Formula, Symmetry, Case, Method, Result
(101̄1) Ba₂SrO₃ surface, No. 164, "a half-occupied layer of O termination above Ba, O and Sr", DFT-r2SCAN, filled surface states above valence top 0.15 eV; empty surface states below conduction bottom 0.11 eV; tensile surface stress averaged over directions 0.7 N/m
yttrium orthovanadate (YVO₄), No. 63, "(112) face, O termination above O", DFT-r2SCAN, filled surface states above valence top 0.75 eV; tensile surface stress averaged over directions 1.3 N/m
(110) CaZrSiO₅ surface, No. 15, "O termination above CaSiO, O and O", DFT-r2SCAN, filled surface states above valence top 0.96 eV; tensile surface stress averaged over directions -2.2 N/m
indium oxyfluoride (InOF), No. 70, "(001) face, a half-occupied layer of F termination above O", DFT-r2SCAN, filled surface states above valence top 0.55 eV; tensile surface stress averaged over directions 3.5 N/m